Calculated properties

Q: What does r2SCAN give for iron monohydride (FeH) (F-43m)?
A: The root-mean-square Fermi velocity is 4.28 10⁵ m/s and the excess of the majority spin's squared plasma frequency over the minority's is 17.3 eV².

Task: estimate the r2SCAN result for Au2ZnAl (Fm-3m).
Answer: root-mean-square Fermi velocity 14.90 10⁵ m/s

Task: estimate the r2SCAN result for K4MgGa5 (Imm2).
Answer: root-mean-square Fermi velocity 2.58 10⁵ m/s and ratio of the middle to the lowest plasma frequency 1.2

Q: What does r2SCAN give for Y3Ru2Si3 (Cmcm)?
A: The root-mean-square Fermi velocity is 3.10 10⁵ m/s and the ratio of the middle to the lowest plasma frequency is 1.1.

Task: estimate the r2SCAN result for YRuB2 (Pnma).
Answer: root-mean-square Fermi velocity 1.81 10⁵ m/s

Task: estimate the r2SCAN result for Y3Co3Si7 (Amm2).
Answer: root-mean-square Fermi velocity 4.07 10⁵ m/s

Task: estimate the r2SCAN result for RhIr3B (R3m).
Answer: root-mean-square Fermi velocity 5.48 10⁵ m/s

Task: estimate the r2SCAN result for RhSn (P21/c).
Answer: root-mean-square Fermi velocity 3.40 10⁵ m/s

Q: What does r2SCAN give for SnNbSe2 (P-6m2)?
A: The root-mean-square Fermi velocity is 6.52 10⁵ m/s and the ratio of the middle to the lowest plasma frequency is 2.2.

Task: estimate the r2SCAN result for BiWO3 (Pm-3m).
Answer: root-mean-square Fermi velocity 4.26 10⁵ m/s

Task: estimate the r2SCAN result for ReGa2Al (P4_2/mnm).
Answer: root-mean-square Fermi velocity 2.09 10⁵ m/s

Q: What does r2SCAN give for Ti2Sb (I4/mmm)?
A: The root-mean-square Fermi velocity is 2.06 10⁵ m/s.

Q: What does r2SCAN give for Y4Ir4B7 (P1)?
A: The root-mean-square Fermi velocity is 2.56 10⁵ m/s.

Q: What does r2SCAN give for Ba2IrB (Cmce)?
A: The root-mean-square Fermi velocity is 2.46 10⁵ m/s.

Task: estimate the r2SCAN result for ScMn2B4 (Immm).
Answer: root-mean-square Fermi velocity 3.23 10⁵ m/s and excess of the majority spin's squared plasma frequency over the minority's 0.0 eV²

Task: estimate the r2SCAN+rVV10 result for La3Ac3B2N7 (Cm).
Answer: root-mean-square Fermi velocity 4.91 10⁵ m/s, lowest plasma frequency of any direction 1.16 eV, resistivity times mean free path 80.2 10⁻¹⁶ Ω m², resistivity times mean free path, along the best axis 44.0 10⁻¹⁶ Ω m², resistivity times mean free path, along the worst axis 173.8 10⁻¹⁶ Ω m² and highest plasma frequency 2.38 eV

Q: What does r2SCAN give for ThIn (Pbcm)?
A: The root-mean-square Fermi velocity is 2.48 10⁵ m/s.

Q: What does r2SCAN give for BaCu2Sb2 (P4/nmm)?
A: The root-mean-square Fermi velocity is 7.79 10⁵ m/s and the ratio of the middle to the lowest plasma frequency is 2.3.

Task: estimate the r2SCAN result for Ta2NbO3 (P4/mmm).
Answer: root-mean-square Fermi velocity 6.82 10⁵ m/s

Task: estimate the r2SCAN result for RhIn3 (P42/mnm).
Answer: root-mean-square Fermi velocity 5.57 10⁵ m/s

Q: What does r2SCAN give for Li2MnP2 (P-3m1)?
A: The root-mean-square Fermi velocity is 3.90 10⁵ m/s and the excess of the majority spin's squared plasma frequency over the minority's is 3.8 eV².

Q: What does r2SCAN give for IrBe2Zn (Fm-3m)?
A: The root-mean-square Fermi velocity is 9.77 10⁵ m/s.

Q: What does r2SCAN give for fluorite-type bismuth dioxide?
A: The root-mean-square Fermi velocity is 3.04 10⁵ m/s.

Task: estimate the r2SCAN result for W2Tc2Al11 (P-1).
Answer: root-mean-square Fermi velocity 3.97 10⁵ m/s

Task: estimate the r2SCAN result for ZrCuSi2 (P4/nmm).
Answer: root-mean-square Fermi velocity 5.43 10⁵ m/s

Task: estimate the r2SCAN result for IrCuBe2 (Fm-3m).
Answer: root-mean-square Fermi velocity 9.16 10⁵ m/s

Task: estimate the r2SCAN result for Sr5Sn3 (I4/mcm).
Answer: root-mean-square Fermi velocity 1.92 10⁵ m/s and ratio of the middle to the lowest plasma frequency 1.1

Task: estimate the r2SCAN result for Li7Pb5 (P4/mmm).
Answer: root-mean-square Fermi velocity 11.28 10⁵ m/s and ratio of the middle to the lowest plasma frequency 2.3

Q: What does r2SCAN give for YFe2H (C2/m)?
A: The root-mean-square Fermi velocity is 3.99 10⁵ m/s and the excess of the majority spin's squared plasma frequency over the minority's is 5.4 eV².

Q: What does r2SCAN give for FeRhIr4 (Pmmm)?
A: The root-mean-square Fermi velocity is 4.52 10⁵ m/s.

Task: estimate the r2SCAN result for moncheite (platinum ditelluride).
Answer: root-mean-square Fermi velocity 6.70 10⁵ m/s and mean plasma frequency within the layers in r2SCAN 4.57 eV

Task: estimate the r2SCAN result for ThFe3Ni2 (P6/mmm).
Answer: root-mean-square Fermi velocity 3.07 10⁵ m/s and excess of the majority spin's squared plasma frequency over the minority's 3.2 eV²